When calcite-type gallium orthoborate (R-3c) is calculated with DFT-r2SCAN, the net moment is 0.00 μB per atom.
When Sc2V4O9 (P-3c1) is calculated with DFT-HSE06, the net moment is 0.00 μB per atom.
We ran DFT-r2SCAN on Hf2NbAl (Fm-3m) and found that its net moment is 0.00 μB per atom.
When thorium monosilicide (ThSi) (Fm-3m) is calculated with DFT-r2SCAN, the net moment is 0.00 μB per atom.
We ran DFT-r2SCAN on zircon-type scandium orthovanadate (I4_1/amd) and found that its net moment is 0.00 μB per atom.
We ran DFT-r2SCAN on Ti5TaOs4 (R-3m) and found that its net moment is 0.00 μB per atom.
We ran r²SCAN+rVV10 on Zn3BeSe4 (I-42m) and found that its net moment is 0.00 μB per atom.
When TbAgSn (P6_3mc) is calculated with DFT-r2SCAN (remark: 4f moments left out), the net moment is 0.00 μB per atom.
When CrB-type strontium monosilicide is calculated with DFT-r2SCAN, the net moment is 0.00 μB per atom.
When Rb2LaNb2O7 (Cmcm) is calculated with DFT-r2SCAN, the net moment is 0.00 μB per atom.
When sodium rhenate(VII) (NaReO4) (P2_1/c) is calculated with r²SCAN+rVV10, the net moment is 0.00 μB per atom.
We ran DFT-r2SCAN on ordered Hf0.5Zr2.5N2 (R-3m) and found that its net moment is 0.00 μB per atom.
We ran DFT-r2SCAN on Ba2SrTeO6 (R-3) and found that its net moment is 0.00 μB per atom.
When LaAlH6 (R-3m) is calculated with DFT-r2SCAN, the net moment is 0.00 μB per atom.
We ran DFT-r2SCAN on FeAu (P4/mmm) and found that its net moment is 1.56 μB per atom.
We ran DFT-r2SCAN on In2S3 (R-3c) and found that its net moment is 0.00 μB per atom.